Computed values

Formula  Space group  Case  Theory  Volume per atom [Å³/atom]
Lu2TeS  P63/mmc, No. 194  -  GGA-PBEsol  22.0
Au6Cd  R-3, No. 148  at a pressure of 5 GPa  GGA-PBEsol  17.1
Ga3Se3S  R-3m, No. 166  -  r²SCAN  21.7
Pb4CdSe3Te2  R-3m, No. 166  -  r2SCAN+rVV10  29.5